DFT results

PBEsol gives LaTlS$_{2}$ (R3m) a lowest zone-center optical phonon frequency (negative if imaginary) of 43.36 1/cm, a mean high-frequency relative permittivity of 7.489, a Tr(κ$_{L}$)/3 at 300 K of 1.154 W/m-K, an in-plane (⊥ c) lattice thermal conductivity at 300 K of 1.473 W/m-K, a κ$_{L}$ along the c axis at 300 K of 0.516 W/m-K and a lattice thermal conductivity (κ$_{xx}$ + κ$_{yy}$ + κ$_{zz}$)/3 at 300 K with one isotope per element of 1.156 W/m-K.

r²SCAN predicts that InGa4As2Sb3 (Imm2) (+2% biaxial strain in the (001) plane) has a lowest zone-center optical phonon frequency (negative if imaginary) of 46.06 1/cm.